Calculated properties

Compound  Space group  Case  Functional  Remark  Band gap (from the highest filled to the lowest empty level, so zero if the guest adds carriers, at r2SCAN's highest stress) [eV]
silicon  Fd-3m  ordered alloy formed by replacing 1 out of every 16 Si atoms with Be, Si15Be (F-43m), uncharged cell, stretched in the [111] direction with all other strains free to relax  HSE06 on r2SCAN geometries  on a coarse k-mesh that may miss the band edges  0.00